First-principles data

CaNiGe2 [Cmcm, No. 63], r2SCAN structure, axes c < a < b by LAK → mean Fermi velocity vF 6.75 ×10⁵ m/s
Y3WB7 [Cmcm, No. 63], r2SCAN structure, axes a < c < b by r²SCAN → mean Fermi velocity vF 3.38 ×10⁵ m/s
Mo3CoB3 [Cmcm, No. 63], r2SCAN structure, axes a < b < c by r2SCAN + SOC → mean Fermi velocity vF 3.03 ×10⁵ m/s
Y3SnC [Pm-3m, No. 221], r2SCAN structure by r2SCAN + SOC → mean Fermi velocity vF 4.53 ×10⁵ m/s
LuPdSn [P-62m], r2SCAN structure by r2SCAN + SOC → mean Fermi velocity vF 5.40 ×10⁵ m/s
Heusler ScPd2In [Fm-3m], r2SCAN structure by HSE06 (remark: the lattice has imaginary phonons at 295 K in one or more functionals) → mean Fermi velocity vF 8.49 ×10⁵ m/s
γ2′-AuCd, r2SCAN structure, axes b < a < c by PBEsol → mean Fermi velocity vF 14.4 ×10⁵ m/s
SrPd5 [P6/mmm], r2SCAN structure by LAK → mean Fermi velocity vF 4.58 ×10⁵ m/s
LaPd2Al3 [P6/mmm, No. 191], r2SCAN structure by PBEsol → mean Fermi velocity vF 6.93 ×10⁵ m/s
antiperovskite Ti3InC [Pm-3m, No. 221], r2SCAN structure by PBEsol → mean Fermi velocity vF 2.57 ×10⁵ m/s
L12 Zr3Al, r2SCAN structure by PBEsol → mean Fermi velocity vF 4.07 ×10⁵ m/s
SrHgPb [P63mc, No. 186], r2SCAN structure by r²SCAN → mean Fermi velocity vF 5.87 ×10⁵ m/s
AuCu3-type LaPb3, r2SCAN structure by r²SCAN → mean Fermi velocity vF 9.46 ×10⁵ m/s
AlB2-type BaGa2, r2SCAN structure by HSE06 → mean Fermi velocity vF 5.31 ×10⁵ m/s
Ca3Pd2 [R-3, No. 148], r2SCAN structure by r2SCAN + SOC → mean Fermi velocity vF 4.59 ×10⁵ m/s
Bi3Se4 [R-3m, No. 166], r2SCAN structure by HSE06 (remark: without dispersion, so weakly bound layers or chains may lie too far apart) → mean Fermi velocity vF 6.34 ×10⁵ m/s
Li2BaSi [Pmmn, No. 59], r2SCAN structure, axes a < c < b by PBEsol → mean Fermi velocity vF 3.53 ×10⁵ m/s
Li5In4 [P-3m1, No. 164], r2SCAN structure by r²SCAN → mean Fermi velocity vF 10.2 ×10⁵ m/s
YRuGa3 [Pm-3m], r2SCAN structure by HSE06 → mean Fermi velocity vF 5.85 ×10⁵ m/s
LaNi2Sn2 [P4/nmm, No. 129], r2SCAN structure by HSE06 → mean Fermi velocity vF 6.68 ×10⁵ m/s
LaMg2Ni [Cmcm, No. 63], r2SCAN structure, axes a < c < b by PBEsol → mean Fermi velocity vF 3.86 ×10⁵ m/s
BaTiSe3 [P63/mmc], r2SCAN structure by LAK (remark: without dispersion, so weakly bound layers or chains may lie too far apart; its Fermi surface is small, so slight doping could change this greatly) → mean Fermi velocity vF 2.80 ×10⁵ m/s
anti-NiAs-type niobium(III) nitride, r2SCAN structure by PBEsol → mean Fermi velocity vF 4.88 ×10⁵ m/s
Lu2Pd2Pb [P4/mbm], r2SCAN structure by r2SCAN + SOC → mean Fermi velocity vF 5.89 ×10⁵ m/s